Computed values

When gaseous CaCl⁻ (singlet, anion of: calcium monochloride) is calculated with ωB97X-D3(BJ), the E_ZPE is 0.019 eV and the vibrational constant ωe is 312 cm^-1.

We ran RPBE//rev-vdW-DF2 on the reaction Cu(hfac)2* → Cu(CF3C(O)CC(CF3)O)(hfac)* + H* on Al-terminated θ-CuAl2(001) precovered with 21.9 Cu per nm² (1.83 nm² cell, hfac: hexafluoroacetylacetonate) (remark: the surface itself rearranges; counts from the reactant's rearranged layer; the layer is metastable) and found that its Ea,app (from the gas-phase reactant) is 1.42 eV.

We ran HSE06 on r²SCAN geometries on a Zn atom (neighbours O at 1.89, 1.95, 2.05 and 2.13 Å; nearest metal Ga at 2.75 Å; 2.56 Å from the defect) at interstitial H (charge 0; as H on metal; nearest metals Zn at 1.8 Å, Zn at 1.9 Å, Zn at 2.6 Å, Ga at 2.6 Å and Zn at 3.0 Å) in amorphous 2:1:3 indium-gallium-zinc oxide (remark: a learned potential made the glass; the structure isn't a minimum in HSE06; this form is never the stable one in HSE06) and found that its spin-up minus spin-down s-electron count in the atomic PAW sphere is -0.002 electrons, its p component of the local spin magnetization in the PAW sphere is -0.002 electrons and its d-orbital spin population in the atom's PAW sphere is 0.000 electrons.

When (Gd, Ta)-codoped t-ZrO2 (P42/nmc) with dopants on 12.5% and 12.5% of cation sites, respectively (no applied stress, one SQS realization with cell contents Zr24Gd4Ta4O64) is calculated with LDA (remark: the same calculation in r2SCAN+rVV10 missed its lab check), the one third of the trace of the static dielectric tensor at fixed strain is 34.4, the minimum principal value of the static relative permittivity tensor at fixed strain is 26.0, the ε2^S (static, ε1^S ≤ ε2^S ≤ ε3^S, principal values) is 38.5 and the maximum principal value of the clamped static dielectric tensor (constant strain) is 38.7.

We ran ωB97M-V/SMD//B3LYP-D4 with 12 explicit outer waters on the dication [Ga(C3H6NO2)(H2O)4]²⁺ in water (octahedral, singlet, ligand bound by 1 amine N and 1 carboxyl O; ligand, in any protonation state: L-alaninate) and found that its sum of IAO charges on the outer-shell water molecules is 0.67 e.

We ran r2SCAN on H_i in gallium(III) phosphide (charge +1, atom: Ga with 1 H at 1.89 Å and 3 P at 2.30 Å, 1.9 Å from the defect) and found that its net Bader charge on Ga in the ground state is 0.78 e and its change in Ga Bader charge relative to the perfect crystal is -0.02 e.

We ran rev-vdW-DF2//r²SCAN+rVV10 on the reaction [C4H10N]H* + Ru(EtCp)2 → [C4H10N]Ru(EtCp)* + EtCpH (Ru(EtCp)2 = bis(ethylcyclopentadienyl)ruthenium) at a full inhibitor layer of butylamine (bound by BuNH2 → C4H11N*; 1.7 per nm²) on amorphous Si3N4 surface with 4.3 NH2 nm⁻² and 4.3 NH nm⁻² (simulation cell cross-section 1.16 nm²) (remark: not checked against measurements; a spectator ligand has slipped on or left its metal; an unconfirmed saddle; its edge-sharing tetrahedra may be unusually reactive; one patch of a glass that a learned potential made; other bonds change too; the slab has a lower form) and found that its ΔETS (vs. separated reactants) is 2.39 eV and its activation energy Ea referenced to the adsorbed state is 3.36 eV.

We ran ωB97M-V/SMD//B3LYP-D4 with no outer waters on aqueous [Al(C2H3O3)(H2O)4]²⁺ (octahedral, singlet, ligand bound by 1 alcohol OH and 1 carboxyl O, protonated at coordinated alcohol O; ligand, in any protonation state: glycolate) and found that its Wiberg bond index (WBI) for Al–O(carboxyl) is 0.44, its Wiberg bond order from Al to the ligand's alcohol OH is 0.36, its minimum aluminum–water Wiberg bond index is 0.36 and its largest Al–water Wiberg bond order is 0.38.

We ran HSE06 at r²SCAN's lattice on the H_i–O_i pair in HZO (space group Pc) (polar orthorhombic phase, Hf and Zr in alternate (001) planes, charge -3, C1 symmetry, local vibrational mode: the highest of 4) and found that its harmonic frequency calculated in the 96-atom host supercell with one k-point is 1663 cm^-1.

When the gas-phase reaction AlHMe2 + HF → AlHMeF + CH4 is calculated with ωB97M(2)//PBE0-D3(BJ) (remark: not checked against measurements; the reactants first form a complex; the barrier from the reactants' complex may be much higher), the one-step barrier height in enthalpy at 298 K with respect to the free reactants is -21.5 kJ/mol.

When Si_B in boron nitride (space group F-43m) (lowest formation energy configuration for each q) is calculated with DD-r²SCAN (remark: not checked against measurements), the ε(1-/1+) − Ev is 6.23 eV, the dε(+1/-1)/dP, referenced to the VBM is 11 meV/GPa and the pressure coefficient of the (+1/-1) transition level relative to the conduction band, as depth below the CBM is -8 meV/GPa.

We ran PBEsol ΔSCF on HSE06 geometries on a Si atom (bonded to 3 N at 1.69 to 1.97 Å and 1 Si at 2.32 Å; at the interface) in a stack of Si3N4 on Si(001) (remark: atoms' shifts narrowly missed their lab check; one small model of the interface; the frozen core made Si's shifts 12% too large in test molecules) and found that its Si 2p binding energy shift relative to the average inside the Si layer is 1.93 eV, its initial-state contribution to the Si 2p core-level shift relative to the mean line inside the Si is 1.31 eV and its screening contribution to the Si 2p binding energy shift relative to the average in the interior of the Si layer is 0.62 eV.

When the reaction [C6H6N]* + MoO2Cl2 → Cl* + [C6H6N]MoO2Cl at a full inhibitor layer of aniline (bound by aniline + OH* → C6H6N* + H2O; 2.7 per nm²), less one molecule per cell, on a-TiO2 (4.1 OH/nm²) (simulation cell cross-section 1.46 nm²) is calculated with HSE06-D3(BJ)//r²SCAN+rVV10 (remark: not checked against measurements; one patch of a glass that a learned potential made; the separated products may be too high), the reaction energy including product desorption, relative to the separated reactants is -0.29 eV.

When Co on B's site in NbB2 (space group P6/mmm) is calculated with optB86b-vdW on r²SCAN geometries (remark: not checked against measurements), the defect formation energy of dissolved Co, chemical potentials fixed by bulk Co and bulk B is 0.11 eV.

We ran ωB97M-V//ωB97X-D3(BJ) on gaseous SiCl2(py) (name: dichloro(pyridine)silicon) and found that its C-centred 2p character of the orbital holding the additional electron in the structurally relaxed anion is 74 %, its N-centred 2p character of the orbital holding the additional electron in the structurally relaxed anion is 21 % and its rms radius of the added electron's orbital at the anion equilibrium geometry is 2.0 Å.

When a parallel bilayer of H-MoTe2 midway between AbA BcB and AbA CaC stacking (sites labeled bottom to top, uppercase for anions, external vertical electric field D/ε0, upward taken as positive, frozen geometry) is calculated with r²SCAN+rVV10 (remark: not checked against measurements), the total energy minus that of AbA BcB stacking in an applied vertical field of 2 V/nm is 17.75 meV per unit cell.

We ran CCSD(T)//ωB97X-D3(BJ) on the gas-phase dissociative electron attachment e⁻ + PH(NMe2) → P(NMe2)⁻ + H (remark: not checked against measurements) and found that its thermochemical threshold at 0 K is 2.48 eV.

When aqueous Si–N bond cleavage in SiF3-N(SiH3)2 (Si3N4 cluster model) by H2O with the assistance of HF (associative attack at 1 molar etchant, with 3 more water molecules included explicitly) is calculated with PBE0-D3(BJ)/SMD//B3LYP-D4 (remark: this method missed its lab check), the relative Gibbs energy of intermediate 4 (adduct, 25 °C, separated reactants taken as zero) is -7.2 kJ/mol, the Gibbs energy of the fifth transition state relative to the separated reactants (Si-F breaks and 2 H transfers, 25 °C) is 49.6 kJ/mol, the Gibbs free energy of the fifth intermediate (adduct) relative to the separated reactants at 25 °C is 21.4 kJ/mol, the G(TS6, Si-N breaking) − G(separated reactants) at 25 °C is 23.3 kJ/mol and the Gibbs energy ΔG of the post-reactive complex relative to the reactants at infinite separation (25 °C) is -10.2 kJ/mol.

We ran r2SCAN on fluorine substituting for oxygen in amorphous indium gallium zinc oxide (In:Ga:Zn = 1:1:4) (O site, originally CN = 4 with r(O–Zn) = 1.94, 1.99, 2.01, 2.02 Å) (remark: a learned potential made the glass; not checked against measurements; one site in one model; may include the glass's own relaxation; in a larger cell the conduction band may take its electrons) and found that its Ec − ε(1-/1+) is -0.88 eV.

When Cr_i in t-zirconium dioxide is calculated with HSE06 (remark: a lower state may be missing; a further charge may be stable; this method missed its lab check), the maximum stable charge state, q_max is 5 e and the minimum stable charge state is 0.00 e.

We ran scalar-relativistic Hartree-Fock on an isolated neutral Se–Zr atom pair (state: lowest found, energy reference: free atoms) (remark: not checked against measurements) and found that its interatomic potential at 2.2 Å is -2.507 eV.

We ran PBEsol on TiO2 (anatase, 8 f.u. cell, 3 Si in place of Ti) (one SQS supercell relaxed to zero stress, P2 symmetry, parent anatase axes, a ≤ b, clamped single-domain response at 0 K) (remark: the same calculation in r2SCAN+rVV10 missed its lab check) and found that its smallest principal static dielectric constant εs,min is 21.0, its principal static dielectric constant ε2 (ε1 ≤ ε2 ≤ ε3) is 24.5 and its largest principal zero-frequency dielectric constant is 32.7.

When the reaction Al* + iPrOH(g) → Al(OiPr)* + H* (on O) at a top Al atom (originally bonded to 3 O) on bare α-Al2O3(0001) (1.37 nm² cell) is calculated with RPBE//r²SCAN+rVV10 (remark: not checked against measurements), the ΔE of ligand uptake is -1.21 eV.

We ran r²SCAN-D4//ωB97X-D3(BJ) on the gas-phase dipolar dissociation e⁻ + [TaF5]2 → TaF5⁺ + TaF5⁻ + e⁻ (remark: not checked against measurements) and found that its thermochemical threshold at 0 K is 13.42 eV.

When CH3CCHCCH2(ads) on the mixed Sc–Si termination of ScSi(010) (unit cell edges c < a < b) is calculated with r²SCAN+rVV10//rev-vdW-DF2 (remark: the same calculation in rev-vdW-DF2 missed its lab check), the ΔE_form (ref. CH4(g) and H2(g)) is 5.44 eV.

We ran LAK on r²SCAN geometries on a Ga atom (neighbours O at 1.80, 1.84 and 1.93 Å; H at 1.60 Å; nearest metal Zn at 2.95 Å; 1.6 Å from the defect) at interstitial H (charge -1; as H on metal; nearest metals Ga at 1.6 Å, Zn at 1.9 Å, Zn at 2.6 Å, Ga at 2.7 Å and Ga at 3.1 Å) in amorphous 1:3:6 indium-gallium-zinc oxide (remark: such values missed their lab check; a learned potential made the glass; usually not the lowest form at this charge) and found that its ⁷¹Ga quadrupolar coupling constant C_Q is -21.9 MHz and its η (EFG) is 0.61.

When an O atom (bonded to 1 In, 1 Ga and 1 Zn; 3.87 Å from the defect) at interstitial H (charge -1; as H on metal; nearest metals In at 1.8 Å, Zn at 2.0 Å, In at 2.8 Å, Ga at 2.9 Å and Zn at 3.2 Å) in amorphous 1:3:2 indium-gallium-zinc oxide is calculated with r2SCAN (remark: not checked against measurements; a learned potential made the glass; usually not the lowest form at this charge; without the cell's charged background, about 0.2 eV higher per unit of positive charge; with the core hole its sign may differ), the initial-state ΔBE(O 1s) vs. the O mean in the defect-free film is -0.04 eV and the defect-induced initial-state shift in the O 1s binding energy of the same atom is 0.02 eV.

When HCOOH* → HCOO* + H* on Ir(111) already carrying 11.6 × 10¹⁴ F adatoms/cm² (cell cross-section 1.03 nm^2) is calculated with harmonic transition-state theory on RPBE//rev-vdW-DF2 (remark: the barrier may be too high, as the path starts above the reactants' lowest state), the log10(kf/s⁻¹) at 200 °C is 1.2, the log10(kf/s⁻¹) at 300 °C is 3.2, the log10(kf/s⁻¹) at 400 °C is 4.7 and the log10 of the backward rate constant in site⁻¹ s⁻¹ at 300 °C and unit coverages is 5.5.

We ran LAK on r²SCAN geometries on Ge (Fd-3m) substitutionally doped with 1.4×10²¹ cm⁻³ Ga (3.12 at.%) (periodically repeated neutral dopants, lattice constants fixed at the undoped r2SCAN values, no SOC, L-point conduction band edge) (remark: the same calculation in HSE06 missed its lab check) and found that its absorption-edge blueshift of the pristine host in the rigid-band approximation (RBA) at equivalent hole doping is 0.877 eV, its plasma effective mass of holes (undoped host, rigid bands, same carrier density) is 0.327 m_e and its unscreened plasma energy of the undoped host in the rigid-band approximation at the same hole concentration is 2.40 eV.

When the conversion of adsorbed CH3C(CH2)(O)C(CH2)CH2 and adsorbed oxygen into adsorbed CH3C(CH2)(O)C(CH)CH2 and adsorbed OH on Ru(10-11) is calculated with harmonic transition-state theory on optB88-vdW//rev-vdW-DF2 (remark: the same calculation in rev-vdW-DF2 missed its lab check on barriers), the log10 of the forward reaction rate per site in s⁻¹ at unit coverages and 200 °C is -3.0, the log10 of the forward reaction rate per site in s⁻¹ at unit coverages and 300 °C is -0.1, the log10 of the forward reaction rate per site in s⁻¹ at unit coverages and 400 °C is 1.9 and the log10 of the backward rate constant in site⁻¹ s⁻¹ at 300 °C and unit coverages is 2.5.

When Ru(tmm)(CO)2 adsorbed on Ru/Si-terminated CsCl-type RuSi(110) (tmm: trimethylenemethane) is calculated with optB88-vdW//rev-vdW-DF2 (remark: the same calculation in rev-vdW-DF2 missed its lab check), the formation energy ΔEf with respect to solid ruthenium and gaseous CH4, H2O and H2 is 6.24 eV.

We ran r2SCAN on V_O near the SiO2/4H-SiC(1-100) interface (3.2 Å into the amorphous SiO2 from interface 2, at a site bonded to 2 Si, Fermi level at the VBM of 4H-SiC, against O2 molecules) (remark: one site in one model; not converged with the cell's size; not checked against measurements) and found that its ΔEf, charge state +2 is 7.06 eV.